First-principles data

gas-phase dissociation Ti(OMe)3(OSiMe3)⁺ → Ti(OMe)3 + OSiMe3⁺ (rearranged) | ωB97M-V//ωB97X-D3(BJ) (remark: not checked against measurements) | dissociation energy (T = 0 K): 1.91 eV
gas-phase dissociation LaCl2(NHtBu)⁺ (rearranged) → LaCl2⁺ + NHtBu | ωB97M-V//ωB97X-D3(BJ) (remark: not checked against measurements) | dissociation energy (T = 0 K): 2.16 eV
gas-phase dissociation In(NH2)(NHtBu)2⁺ → In(NH2)(NHtBu) + NHtBu⁺ (rearranged) | ωB97M-V//ωB97X-D3(BJ) (remark: not checked against measurements) | dissociation energy (T = 0 K): 0.45 eV
gas-phase dissociation CrCpF⁺ → CrCp⁺ + F | ωB97M-V//ωB97X-D3(BJ) (remark: not checked against measurements) | dissociation energy (T = 0 K): 4.83 eV
NCO⁻ loss from Sb(NCO)3⁻ to form Sb(NCO)2 in the gas phase | ωB97M-V//ωB97X-D3(BJ) (remark: not checked against measurements) | dissociation energy (T = 0 K): 1.76 eV
the gas-phase dissociation MgCp(SiH3)⁺ → Mg(SiH3)⁺ + Cp | ωB97M-V//ωB97X-D3(BJ) (remark: not checked against measurements) | dissociation energy (T = 0 K): 1.74 eV
the gas-phase dissociation guan⁺ (rearranged) → (CH3)2CHNCNCH(CH3)2 + NMe2⁺ (rearranged), parent molecule: the neutral radical of the N,N'-diisopropyl-2-dimethylamidoguanidinato ligand | ωB97M-V//ωB97X-D3(BJ) (remark: not checked against measurements) | dissociation energy (T = 0 K): 1.10 eV
gas-phase dissociation BCl2(iPr-amd)⁺ → BCl(iPr-amd)⁺ + Cl, iPr-amd: N,N'-diisopropylacetamidinato | ωB97M-V//ωB97X-D3(BJ) (remark: not checked against measurements) | dissociation energy (T = 0 K): 1.62 eV
the gas-phase dissociation Te(NEt2)(OH)⁻ → Te(NEt2)⁻ + OH | ωB97M-V//ωB97X-D3(BJ) (remark: not checked against measurements) | dissociation energy (T = 0 K): 1.66 eV
gas-phase dissociation MnCp(CO)(CNMe)⁻ → MnCp(CO) + CNMe⁻ (as loosely held pieces), CNMe: methyl isocyanide | ωB97M-V//ωB97X-D3(BJ) (remark: not checked against measurements; spin-contaminated) | dissociation energy (T = 0 K): 2.10 eV
the gas-phase dissociation NbCl4(SMe)⁺ → NbCl4 + SMe⁺ (rearranged) | ωB97M-V//ωB97X-D3(BJ) (remark: not checked against measurements) | dissociation energy (T = 0 K): 0.96 eV
the gas-phase dissociation CoCp(CO)(CNMe)⁻ → CoCp(CO)⁻ + CNMe, CNMe: methyl isocyanide | ωB97M-V//ωB97X-D3(BJ) (remark: not checked against measurements; the double hybrid and the other functionals disagree; spin-contaminated) | dissociation energy (T = 0 K): 0.52 eV
the gas-phase dissociation MgCp(SiMe3)⁺ → MgCp + SiMe3⁺ | ωB97M-V//ωB97X-D3(BJ) (remark: not checked against measurements) | dissociation energy (T = 0 K): 1.30 eV
gas-phase dissociation Te(NEt2)(OH)⁺ → Te(OH) + NEt2⁺ (rearranged) | ωB97M-V//ωB97X-D3(BJ) (remark: not checked against measurements; the ion is at best metastable) | dissociation energy (T = 0 K): -0.34 eV
the gas-phase dissociation MnCp(C2Me2)(CO)⁺ → MnCp(CO)⁺ + MeC≡CMe, C2Me2: 2-butyne | ωB97M-V//ωB97X-D3(BJ) (remark: not checked against measurements; a ground state's spin is unsure) | dissociation energy (T = 0 K): 0.83 eV
gas-phase dissociation TeMe(OtBu)⁻ → Te(OtBu) + CH3⁻ | ωB97M-V//ωB97X-D3(BJ) (remark: not checked against measurements) | dissociation energy (T = 0 K): 2.72 eV
loss of neutral Fe(OAc)2 from Fe(OAc)3⁺ in the gas phase, leaving rearranged OAc⁺ | ωB97M-V//ωB97X-D3(BJ) (remark: not checked against measurements) | dissociation energy (T = 0 K): 1.08 eV
the gas-phase dissociation LaH(OiPr)2⁻ → La(OiPr)2 + H⁻ | ωB97M-V//ωB97X-D3(BJ) (remark: not checked against measurements) | dissociation energy (T = 0 K): 2.57 eV
gas-phase dissociation Co(NMe2)2⁺ → Co(NMe2) + NMe2⁺ (rearranged) | ωB97M-V//ωB97X-D3(BJ) (remark: not checked against measurements; a ground state's spin is unsure; spin-contaminated) | dissociation energy (T = 0 K): 1.77 eV
dissociation of BCl2(NiPr2)⁻ into BCl(NiPr2)⁻ and Cl in the gas phase | ωB97M-V//ωB97X-D3(BJ) (remark: not checked against measurements; the ion is at best metastable; a dipole-bound anion wouldn't show in this basis) | dissociation energy (T = 0 K): 3.92 eV
gas-phase dissociation IrCp(CO)(NCMe)⁺ (rearranged) → Ir(CO)(NCMe)⁺ + Cp, NCMe: acetonitrile | ωB97M-V//ωB97X-D3(BJ) (remark: not checked against measurements) | dissociation energy (T = 0 K): 4.20 eV
gas-phase dissociation BMe2(CH2Ph)⁺ → BMe(CH2Ph)⁺ (rearranged) + CH3 | ωB97M-V//ωB97X-D3(BJ) (remark: not checked against measurements) | dissociation energy (T = 0 K): 1.81 eV
gas-phase dissociation Ni(dmap)2⁺ → Ni(dmap) + dmap⁺ (rearranged), dmap: 1-dimethylamino-2-propoxo | ωB97M-V//ωB97X-D3(BJ) (remark: not checked against measurements) | dissociation energy (T = 0 K): 2.40 eV
the gas-phase dissociation Sn(tBu)(NMe2)⁺ → Sn(tBu) + NMe2⁺ (rearranged) | ωB97M-V//ωB97X-D3(BJ) (remark: not checked against measurements) | dissociation energy (T = 0 K): 1.38 eV
gas-phase dissociation Sb(tBu)Cl2⁻ → Sb(tBu)Cl + Cl⁻ | ωB97M-V//ωB97X-D3(BJ) (remark: not checked against measurements) | dissociation energy (T = 0 K): 1.36 eV
the gas-phase dissociation Ti(NMe2)3(SMe)⁺ → Ti(NMe2)3 + SMe⁺ (rearranged) | ωB97M-V//ωB97X-D3(BJ) (remark: not checked against measurements) | dissociation energy (T = 0 K): 3.92 eV
gas-phase dissociation Ag(MeCp)⁺ → Ag + MeCp⁺ | ωB97M-V//ωB97X-D3(BJ) (remark: not checked against measurements; a ground state's spin is unsure) | dissociation energy (T = 0 K): 2.64 eV
gas-phase dissociation Ti(OMe)4(OMe2)⁻ → Ti(OMe)4⁻ + Me2O | ωB97M-V//ωB97X-D3(BJ) (remark: not checked against measurements) | dissociation energy (T = 0 K): 0.39 eV
the gas-phase dissociation Si(OMe)3(dmp)⁺ → Si(OMe)3⁺ + dmp, dmp: 3-dimethylaminopropyl | ωB97M-V//ωB97X-D3(BJ) (remark: not checked against measurements) | dissociation energy (T = 0 K): 2.90 eV
gas-phase dissociation TiCl3(Me-amd)⁻ → TiCl3⁻ + Me-amd, Me-amd: N,N'-dimethylacetamidinato | ωB97M-V//ωB97X-D3(BJ) (remark: not checked against measurements) | dissociation energy (T = 0 K): 3.53 eV
the gas-phase dissociation Y(NMe2)2(OH)⁻ → Y(NMe2)2 + OH⁻ | ωB97M-V//ωB97X-D3(BJ) (remark: not checked against measurements) | dissociation energy (T = 0 K): 4.02 eV
the gas-phase dissociation Fe(C6H6)(C4H6)⁻ → Fe(C4H6)⁻ + C6H6, ligand: butadiene | ωB97M-V//ωB97X-D3(BJ) (remark: not checked against measurements; the double hybrid and the other functionals disagree; a ground state's spin is unsure; spin-contaminated; the ion is at best metastable) | dissociation energy (T = 0 K): 1.04 eV